| Crystal | Space group | Method | Mixing enthalpy with respect to Fm-3m MgO and Fm-3m ZnO [meV/atom] |
|---|---|---|---|
| ordered Mg0.75Zn0.25O | Pm-3m | PET-MAD-S 1.6+D3(BJ) (machine-learned potential) | -2.157 |